## gas-phase reaction SiH3Me + NH3 → SiH3(NH2) + CH4
CCSD(T)//PBE0-D3(BJ) results
remark: not checked against measurements; the barrier from the reactants' complex may be much higher
HTS − ΣH(separated reactants) at 298 K, one step: 212.7 kJ/mol

## gas-phase reaction MoOF4 + Si(NH2)(OSiH3)3 → Mo(OSi(OSiH3)3)(NH2)F4, second reactant: a molecular model of an amino group on oxide; surface modeled: silicon oxynitride
PBE0-D3(BJ)//ωB97X-D3(BJ) results
remark: not checked against measurements
activation enthalpy at 298 K relative to the separated reactants on the singlet surface: 82.3 kJ/mol

## gas-phase reaction Si2Cl6 + H2O → Si(SiCl3)Cl2(OH) + HCl
r2SCAN-D4//PBE0-D3(BJ) results
remark: not checked against measurements; the barrier from the reactants' complex may be much higher
HTS − ΣH(separated reactants) at 298 K, one step: 54.3 kJ/mol

## gas-phase reaction GeMe3(NEt2) → GeHMe3 + EtN=CHMe
r2SCAN-D4//PBE0-D3(BJ) results
remark: not checked against measurements
ΔH‡ (298 K), one step: 291.1 kJ/mol

## gas-phase HI activation by CuCl through oxidative addition to yield CuHClI
ωB97M-V//ωB97X-D3(BJ) results
remark: this method missed its lab check on activation energies
Δ‡H at 298 K (triplet PES, referenced to separated reactants): 235.2 kJ/mol

## the gas-phase reaction SiH2I2 → SiI2 + H2
CCSD(T)//PBE0-D3(BJ) results
remark: the same calculation in ωB97M-V missed its lab check
ΔH‡ (298 K), one step: 263.2 kJ/mol

## gas-phase reaction Zr(nBu)Cl3 → ZrHCl3 + C4H8, C4H8: 1-butene
r2SCAN-D4//PBE0-D3(BJ) results
remark: not checked against measurements; the saddle lies below the separated products
ΔH‡ (298 K), one step: 106.1 kJ/mol

## gas-phase oxidative addition of HCl to Ir(Me-amd)(CO)2 to give IrH(Me-amd)Cl(CO)2, Me-amd: N,N'-dimethylacetamidinate
ωB97M-V//ωB97X-D3(BJ) results
remark: this method missed its lab check on activation energies
activation enthalpy at 298 K relative to the separated reactants on the singlet surface: 47.9 kJ/mol

## gas-phase reaction SiH2(NEt2)2 → SiH2(NHEt)(NEt2) + C2H4
ωB97M-V//PBE0-D3(BJ) results
remark: not checked against measurements
ΔH‡ (298 K), one step: 283.8 kJ/mol
Gibbs activation energy of the one-step reaction at 298 K and 1 bar: 288 kJ/mol
Gibbs activation energy of the one-step reaction at 500 K and 1 bar: 289 kJ/mol
Gibbs activation energy of the one-step reaction at 700 K and 1 bar: 290 kJ/mol

## the gas-phase reaction Zr(NHEt)(NMe2)3 → Zr(NH2)(NMe2)3 + C2H4
PBE0-D3(BJ) results
remark: not checked against measurements
ΔH‡ (298 K), one step: 262.7 kJ/mol
one-step entropy change on activation at 298 K and 1 bar: -4 J/(mol K)

## gas-phase reaction Sn(NEt2)2 → Sn(NHEt)(NEt2) + C2H4
PBE0-D3(BJ) results
remark: not checked against measurements
ΔH‡ (298 K), one step: 245.4 kJ/mol
one-step entropy change on activation at 298 K and 1 bar: -2 J/(mol K)

## gas-phase reaction Y(NiPr2)3 → YH(NiPr2)2 + iPrN=CMe2
PBE0-D3(BJ) results
remark: not checked against measurements; the saddle lies below the separated products
ΔH‡ (298 K), one step: 96.5 kJ/mol
one-step entropy change on activation at 298 K and 1 bar: -10 J/(mol K)

## gas-phase reaction BiH2(OEt) → BiH2(OH) + C2H4
PBE0-D3(BJ) results
remark: not checked against measurements
ΔH‡ (298 K), one step: 234.5 kJ/mol
one-step entropy change on activation at 298 K and 1 bar: 8 J/(mol K)

## gas-phase reaction HfBr4 + NH3 → HfBr3(NH2) + HBr
PBE0-D3(BJ) results
remark: not checked against measurements; the saddle lies below the separated products; the barrier from the reactants' complex may be much higher
HTS − ΣH(separated reactants) at 298 K, one step: 65.3 kJ/mol
activation entropy at 298 K and 1 bar for a single step, relative to separated reactants: -131 J/(mol K)

## the gas-phase ligand exchange WOF4 + Zn(C2H5)2 → WO(C2H5)F3 + Zn(C2H5)F
ωB97M-V//ωB97X-D3(BJ) (ωB97X-V for some structures) results
remark: not checked against measurements
activation enthalpy at 298 K relative to the separated reactants on the singlet surface: 11.1 kJ/mol

## the gas-phase reaction Si(CH3)3(OCH3) + cyclo[NHSiH2NHSiH2] → Si(CH3)3(NHSiH2NHSiH2OCH3), second reactant: a molecular model of a silazane ring of two Si; surface modeled: silicon nitride
PW6B95-D3(BJ)//ωB97X-D3(BJ) results
remark: not checked against measurements; a structure keeps a stray imaginary mode
activation enthalpy at 298 K relative to the separated reactants on the singlet surface: 41.6 kJ/mol

## gas-phase reaction Al(C2H5)2Br → AlH(C2H5)Br + C2H4
optB88-vdW//PBE0-D3(BJ) results
remark: the same calculation in ωB97M-V missed its lab check on main-group barriers
enthalpy of activation at 298 K for a single step: 116.6 kJ/mol

## gas-phase reaction Mn(MeCp)(CO)3 + HF → MnF(CO)3 + MeCpH
ωB97M-V//PBE0-D3(BJ) results
remark: not checked against measurements; the saddle lies below the separated products; unsure, as CCSD(T) disagrees; the barrier from the reactants' complex may be much higher
HTS − ΣH(separated reactants) at 298 K, one step: 155.5 kJ/mol
GTS − ΣG(separated reactants) at 298 K and 1 bar, one step: 194 kJ/mol
GTS − ΣG(separated reactants) at 500 K and 1 bar, one step: 223 kJ/mol
GTS − ΣG(separated reactants) at 700 K and 1 bar, one step: 251 kJ/mol

## formation of Rh(CO)4 and CH4 from RhH(CO)4 and CH3 via gas-phase abstraction
PW6B95-D3(BJ)//ωB97X-D3(BJ) results
remark: the same calculation in ωB97M-V missed its lab check on activation energies
activation enthalpy ΔH‡ at 298 K for the doublet pathway from isolated reactants: -3.4 kJ/mol

## reaction SiH2Cl2(g) + SiH4(g) → SiH3SiH2Cl(g) + HCl(g)
ωB97M-V//ωB97X-D3(BJ) results
remark: not checked against measurements
activation enthalpy at 298 K relative to the separated reactants on the singlet surface: 237.1 kJ/mol

## the gas-phase reaction HN(CH3)2 + Si(NH2)(OSiH3)3 → NH3 + Si(OSiH3)3(N(CH3)2), second reactant: a molecular model of an amino group on oxide; surface modeled: silicon oxynitride
r2SCAN-D4//ωB97X-D3(BJ) results
remark: not checked against measurements; part of the path wasn't followed, so the barrier may be higher
activation enthalpy at 298 K relative to the separated reactants on the singlet surface: 77.5 kJ/mol

## the gas-phase silylation In(CH3)3 + SiH2Cl2 → In(SiHCl2)(CH3)2 + CH4
ωB97M-V//ωB97X-D3(BJ) results
remark: not checked against measurements
activation enthalpy at 298 K relative to the separated reactants on the singlet surface: 145.8 kJ/mol

## gas-phase reaction MoHCl3(thf)2 → MoCl2(thf)2 + HCl, thf: tetrahydrofuran
ωB97M-V//PBE0-D3(BJ) results
remark: not checked against measurements; the products need a change of spin
ΔH‡ (298 K), one step: 175.6 kJ/mol
Gibbs activation energy of the one-step reaction at 298 K and 1 bar: 168 kJ/mol
Gibbs activation energy of the one-step reaction at 500 K and 1 bar: 165 kJ/mol
Gibbs activation energy of the one-step reaction at 700 K and 1 bar: 163 kJ/mol

## gas-phase formation of RhH(CH2CHCH2)2 and Si(CH2CHCH2)(CH3)3 from Rh(CH2CHCH2)3 and SiH(CH3)3 via ligand exchange
ωB97M-V//ωB97X-D3(BJ) results
remark: not checked against measurements
activation enthalpy at 298 K relative to the separated reactants on the singlet surface: 121.7 kJ/mol